DFT results

[DFT-PBEsol] α-cristobalite SiO2(101) surface with 4.9 single silanol groups per nm², band of the symmetric Si-C stretch of CH3 bonded to Si (mixed with the symmetric Si-O stretch of O bonded to two Si; motion of the slab's own bonds; one mode per cell) at the reacting site after the step O-H* + SiMe3Cl → O-SiMe2Cl* + CH4, 1.6 nm² cell (remark: not checked against measurements; the product may have lower forms; less sure, as it couples to atoms that were held): infrared intensity (per cell, field normal to the surface) = 6.8 km/mol